First-principles data

Crystal	Space group	Functional	E_form [eV atom⁻¹]	experimental value
Fe12As5	R32, no. 155	r2SCAN	0.0	-
Er4Pb2C	I4/mmm, no. 139	r2SCAN	-0.8	-
CsCl-type lithium auride	Pm-3m, no. 221	r2SCAN	-0.5	-
Cd2GeSiAs4	I-4, no. 82	r2SCAN+rVV10	-0.2	-
GaNb(PO4)2(SO4)	Cc, no. 9	r2SCAN	-2.2	-
ZrNi4In	F-43m, no. 216	PBEsol	-0.4	-
Mg2Ga5	I4/mmm, no. 139	r2SCAN	-0.1	formation enthalpy = -69.3 kJ/mol (referred to solid Mg and solid Ga)
Na4Sc3InSi8O24	P2	r2SCAN	-3.0	-